DFT results

Formula & Symmetry & Method & Arithmetic mean of the Voigt and Reuss shear moduli [GPa] & E$_{VRH}$ [GPa] & ν$_H$ & Isotropic aggregate V$_P$ [km s⁻¹] & Isotropic aggregate V$_S$ [km s⁻¹] & Elastic Debye temperature θ$_D$ [K] \\
\hline
Cu2Ga2SO3 & Cm & DFT-PBEsol & 31.56 & 86.22 & 0.366 & 4.998 & 2.296 & 336.3 \\